Computed values

Ba2YTaO6 [I4/m], Mg on Y's site by r2SCAN with HSE06 band edges -> PL band width W(300 K) for electron capture by the 0 state 0.67 eV
tetragonal zirconium(IV) oxide, substitutional Mn impurity at the Zr site by r2SCAN with HSE06 band edges -> emission bandwidth at room temperature for hole capture by a center of charge -2 0.66 eV
CuAu-ordered GaAlN2, native N interstitial by r2SCAN with HSE06 band edges (remark: further charges may be stable) -> emission bandwidth at room temperature for hole capture by a center of charge 0 0.77 eV
scheelite strontium tungsten oxide, native W interstitial by r2SCAN with HSE06 band edges (remark: further charges may be stable) -> PL band width W(300 K) for electron capture by the +3 state 0.59 eV
B-ditantalum pentoxide, substitutional Pd impurity at the Ta site by r2SCAN with HSE06 band edges -> emission bandwidth at room temperature for hole capture by a center of charge -2 0.65 eV
TaVO5 (tantalum vanadium oxide) [P21/c], vanadium-on-Ta antisite, site 4e at 0.06 0.25 0.36 by r2SCAN with HSE06 band edges -> emission bandwidth at room temperature for hole capture by a center of charge -1 0.65 eV
hafnium(IV) oxide [Pca21], substitutional vanadium impurity at the Hf site by r2SCAN with HSE06 band edges (remark: further charges may be stable) -> PL band width W(300 K) for electron capture by the 0 state 0.76 eV
Te2SO7 [Pmn21], substitutional C impurity at the O site, site 4b at 0.24 0.91 0.87 by r2SCAN+rVV10 with HSE06 band edges (remark: further charges may be stable) -> PL band width W(300 K) for electron capture by the +2 state 0.67 eV
Sr2Hf3O8 (strontium hafnium oxide) [C2/m], substitutional Nb impurity at the Hf site, site 4h at 0 0.26 0.5 by r2SCAN with HSE06 band edges -> emission bandwidth at room temperature for hole capture by a center of charge 0 0.73 eV
1T-hafnium(IV) selenide, substitutional Nb impurity at the Hf site by HSE -> PL band width W(300 K) for electron capture by the +1 state 0.31 eV
ZrSnF6 (zirconium tin fluoride) [P2/c], substitutional Nb impurity at the Zr site by r2SCAN+rVV10 with HSE06 band edges -> emission bandwidth at room temperature for hole capture by a center of charge 0 0.71 eV
RbNa2TmF6 (rubidium sodium thulium fluoride) [R3], substitutional Ho impurity at the Na site, site 3a at 0 0 0.22 by r2SCAN with HSE06 band edges -> emission bandwidth at room temperature for hole capture by a center of charge +1 0.76 eV
3C-carborundum [F-43m], substitutional Ba impurity at the Si site by HSE -> emission bandwidth at room temperature for hole capture by a center of charge 0 0.45 eV
β-gallium sesquioxide, substitutional W impurity at the Ga site, site 4i at 0.34 0 0.19 by r2SCAN with HSE06 band edges -> PL band width W(300 K) for electron capture by the +3 state 0.68 eV
wadeite (K2ZrSi3O9), substitutional Nb impurity at the Zr site by r2SCAN with HSE06 band edges -> emission bandwidth at room temperature for hole capture by a center of charge 0 0.81 eV
lanthanum orthoantimonate [P21/c], substitutional W impurity at the Sb site by r2SCAN with HSE06 band edges (remark: further charges may be stable) -> emission bandwidth at room temperature for hole capture by a center of charge -1 0.80 eV
tetragonal perovskite barium metatitanate, substitutional Co impurity at the Ti site by r2SCAN with HSE06 band edges (remark: By its imaginary polar vibration the perfect crystal would distort at 0 K, and these numbers are for the undistorted form) -> emission bandwidth at room temperature for hole capture by a center of charge -2 0.57 eV
Ba2LaBiO6 (barium lanthanum bismuth oxide) [C2/m], Bi-on-La antisite by r2SCAN with HSE06 band edges (remark: further charges may be stable) -> PL band width W(300 K) for electron capture by the +1 state 0.49 eV
rock-salt SrO [Fm-3m], Fe on Sr's site by r2SCAN with HSE06 band edges -> emission bandwidth at room temperature for hole capture by a center of charge 0 0.62 eV
3R-MoS2 [R3m], F on S's site, site 3a at 0 0 0.42 by HSE -> PL band width W(300 K) for electron capture by the +1 state 0.30 eV